* monolayer MoS2 + 8.6 H/nm² adsorbed, removal of one surface atom as H2S(g), 1.40 nm² cell: HSE06//r2SCAN+rVV10 (remark: not checked against measurements; a rebuilt layer, which a real surface needn't reach; an upper bound) removal energy (at the easiest site found, with any ligands taken from the surface) -1.29 eV